{"formula": "Ti3MoC3N", "sg": "R3m", "case": "(11-20)-oriented surface, film thickness 7.6 Å", "xc": "HSE12s", "remark": "doubtful: it includes the strain energy of another functional's geometry", "specific surface energy [J/m2]": 3.4}
{"formula": "alpha-Rb2Te", "case": "(001)-oriented surface, film thickness 10.9 Å", "xc": "HSE06 hybrid DFT", "specific surface energy [J/m2]": 0.2}